Simulation summary

Compound & System & Functional & Remark & Result \\
\hline
N,F-codoped polar orthorhombic Hf$_{0.5}$Zr$_{0.5}$O$_{2}$ (Pca2_1) with N on 3.12% and F on 3.12% of the anion sites & zero external stress, single Hf$_{16}$Zr$_{16}$O$_{60}$N$_{2}$F$_{2}$ SQS cell, concerted ferroelectric switching via tetragonal geometry & LDA & the same calculation in r2SCAN+rVV10 missed its lab check; real films switch at far lower fields & intrinsic coercive field from the maximum slope of the switching path, forward 14.0 MV/cm; intrinsic coercive field for backward switching, from the steepest slope of the energy path 14.5 MV/cm \\
layered hexagonal (held flat) AlN with Mg on 37.5% of the cation sites and W on 12.5% of the cation sites & stress-free, one quasi-random Al24Mg18W6N48 cell & r²SCAN+rVV10 & - & cell volume normalised by the number of cation sites 21.65 Å3; ratio of the c to the a lattice parameter 1.248; total spin moment of the supercell, FM-initialized 1 Bohr magnetons \\
β-Ga$_{2}$O$_{3}$ & S at the O position next to Fe at the Ga position, charge 0, spin 5/2, on the O site with 3 Ga at a mean 1.91 Å and the Ga site with 6 O at a mean 2.00 Å, about C1 symmetry, nucleus: O with 3 Ga at 1.86 to 2.10 Å and 1 Fe at 2.15 Å, 2.15 Å from the atom with the most spin & PBEsol on HSE06 geometries & - & Fermi contact hyperfine coupling a$_{iso}$ of ¹⁷O -11.1 MHz; anisotropic part b of the ¹⁷O hyperfine interaction (A∥ = a$_{iso}$ + 2b) -2.55 MHz; ¹⁷O nuclear quadrupole coupling e²Qq/h -2.26 MHz; net spin within the atom's Voronoi cell 0.086 electrons \\
surface reaction (CH₃)₂NNH₂(ads) → N(CH₃)₂(ads) + NH₂(ads) on NH-covered Ru(0001) (9.8 NH per nm²) & 1.02 nm² cell & RPBE//rev-vdW-DF2 & the layer rearranges into a higher form than its reference, and a lower one may exist & reaction barrier measured from the adsorbed reactant 1.75 eV \\